W4S4Se3Te (Pm, No. 6) was studied in LDA (remark: doubtful: it includes the strain energy of another functional's geometry), where its formation energy equals -0.72 eV per atom.
MoWGe2Si2 (P4mm) (2 + 2 superlattice) was studied in PET-OMAD-S (machine-learned potential), where its formation energy equals -0.31 eV per atom.
Within LAK, MoWSi4 (Pmmn) (2 + 2 superlattice) (remark: doubtful: it includes the strain energy of another functional's geometry) is found to have a formation energy of -0.30 eV per atom.
Within PBE+D3(BJ), a two-dimensional crystal of CaCl2 is found to have a formation energy of -2.51 eV per atom.
Within PBE, Li2Cu2TiS4 (Cm, No. 8) (2 + 2 superlattice) is found to have a formation energy of -0.98 eV per atom.
Within LDA, FeCo2 (P-6m2, No. 187) (remark: doubtful: it includes the strain energy of another functional's geometry) is found to have a formation energy of 0.12 eV per atom.
Within MACE-MPA-0 (machine-learned potential), WSiC2 (P6_3mc, No. 186) is found to have a formation energy of 0.16 eV per atom.
CrMoN2 (P3m1) (4 + 4 superlattice) was studied in SevenNet-0 (machine-learned potential), where its formation energy equals -0.46 eV per atom.
Within PBE, NaLiAl2S4 (P3m1, No. 156) (3 + 3 superlattice) is found to have a formation energy of -1.05 eV per atom.
Hf3O (P6322) was studied in revTPSS (remark: doubtful: it includes the strain energy of another functional's geometry), where its formation energy equals -1.43 eV per atom.
Sc2AlBP4 (Pm, No. 6) was studied in RPBE, where its formation energy equals -0.57 eV per atom.
Within PBEsol, YAlN2 (P3m1, No. 156) is found to have a formation energy of -1.29 eV per atom.
Within PBE, HfZrN2 (P-6m2, No. 187) is found to have a formation energy of -1.70 eV per atom.
Within PET-MAD-S 1.6 (machine-learned potential), InAlAsSb (Pmm2, No. 25) is found to have a formation energy of -0.33 eV per atom.
Within SevenNet-l3i5 (machine-learned potential), Fe2Ni2Co (P4/n) (2 + 2 superlattice) is found to have a formation energy of -0.03 eV per atom.
TlGaSeTe (R3m, No. 160) was studied in LDA (remark: doubtful: it includes the strain energy of another functional's geometry), where its formation energy equals -0.17 eV per atom.
Within PBE, MgZnO2 (Pmc2_1, No. 26) (remark: doubtful: it includes the strain energy of another functional's geometry) is found to have a formation energy of -1.94 eV per atom.
MnCoAs (F-43m) was studied in PET-OMat-S (machine-learned potential), where its formation energy equals -0.22 eV per atom.
SnPbP2 (P2/c, No. 13) (2 + 2 superlattice) was studied in PBE, where its formation energy equals 0.02 eV per atom.
Within LDA, BaSrMn2O6 (P-6m2) (1 + 1 superlattice) (remark: doubtful: it includes the strain energy of another functional's geometry) is found to have a formation energy of -2.67 eV per atom.
Within LDA, Pt2NiPdGe4 (Pm) (1 + 1 superlattice) is found to have a formation energy of -0.41 eV per atom.
Within PET-OMat-S (machine-learned potential), LiAg2Ge (Fm-3m, No. 225) is found to have a formation energy of -0.18 eV per atom.
Within MS2, Ta2PSbS2 (Cm, No. 8) (remark: doubtful: it includes the strain energy of another functional's geometry) is found to have a formation energy of -0.60 eV per atom.
Within revPBE, Pb2TeSe (P4/nmm) (remark: doubtful: it includes the strain energy of another functional's geometry) is found to have a formation energy of -0.47 eV per atom.
Within PBEsol, GaAlSb2 (P-4m2, No. 115) (remark: doubtful: it includes the strain energy of another functional's geometry) is found to have a formation energy of -0.12 eV per atom.
PdGe (P63/mmc) was studied in WC (remark: doubtful: it includes the strain energy of another functional's geometry), where its formation energy equals -0.39 eV per atom.
Within PBEsol, W2TiRuIr4 (Pmm2, No. 25) (1 + 1 superlattice) is found to have a formation energy of -0.41 eV per atom.
YScAlN3 (P2/c, No. 13) (2 + 2 superlattice) was studied in PET-OMAD-S (machine-learned potential), where its formation energy equals -1.61 eV per atom.
Within revTPSS, CsRbCa2Y2Te6 (C2/m, No. 12) (2 + 2 superlattice) (remark: doubtful: it includes the strain energy of another functional's geometry) is found to have a formation energy of -1.39 eV per atom.
MgCdZn2O4 (P4/mmm, No. 123) (1 + 1 superlattice) was studied in PW91, where its formation energy equals -1.63 eV per atom.
Within PBEsol, ZnHgS2 (Pmn21) is found to have a formation energy of -0.47 eV per atom.
Within SevenNet-0+D3(BJ) (machine-learned potential), a two-dimensional crystal of InGaSeTe is found to have a formation energy of -0.28 eV per atom.